Computed values

| compound | symmetry | functional | B_0 [GPa] |
|---|---|---|---|
| Y3AgIn2 | P4/mmm | r²SCAN | 65 |
| orthorhombic ScAuAl | Pnma | r²SCAN | 115 |
| tetragonal Pd8In | I4/mmm | r²SCAN | 176 |
| monoclinic Ba2PdIn2 | C2/m | r²SCAN | 31 |